Calculated properties

half-Heusler TiRhSb (space group F-43m) / LDA / Poisson's ratio (Hill average) 0.335 / longitudinal speed of sound in a polycrystal 5.480 km/s / transverse speed of sound in a polycrystal 2.727 km/s / elastic Debye temperature 346.4 K